Simulation summary

1. Cu2 Er2 In1 in P4/mbm: r²SCAN 5d orbital population per Er atom (occupied states) 2.2, EF-referenced center of mass of the occupied Er 5d partial DOS -2.21 eV, 3d orbital population per Cu atom (occupied states) 9.7, EF-referenced center of mass of the occupied Cu 3d partial DOS -3.43 eV, 5s orbital population per In atom (occupied states) 1.2, EF-referenced center of mass of the occupied In 5s partial DOS -5.84 eV
2. Fr2 Rb1 Ta1 Te4 in I-42m: r2SCAN+rVV10 4p orbital population per Rb atom (occupied states) 6.0, Rb 4p-band center vs. VBM (occupied states) -10.98 eV, 5d orbital population per Ta atom (occupied states) 3.7, Ta 5d-band center vs. VBM (occupied states) -1.65 eV, 5s orbital population per Te atom (occupied states) 1.8, Te 5s-band center vs. VBM (occupied states) -9.80 eV
3. Br6 La1 Li1 Tl2 in P21/c: r2SCAN+rVV10 4p orbital population per Br atom (occupied states) 5.4, Br 4p-band center vs. VBM (occupied states) -1.47 eV
4. O24 P6 Sn1 Ti4 in R-3: r²SCAN 3p orbital population per P atom (occupied states) 1.0, P 3p-band center vs. VBM (occupied states) -5.54 eV, 2p orbital population per O atom (occupied states) 5.0, O 2p-band center vs. VBM (occupied states) -3.25 eV